DFT results

At the DFT (PBEsol) level, the band of the symmetric W-F stretch of F bonded to two W (mixed with the W-F stretch of F bonded to Mo and W; one mode per cell) at the reacting site after the step MoF6 → MoF5* + F* on uncovered (110) face of tungsten (1.1 nm² cell) (remark: such values missed their lab check in r2SCAN+rVV10; the product may have lower forms) shows a wave number (harmonic) of 445 cm-1.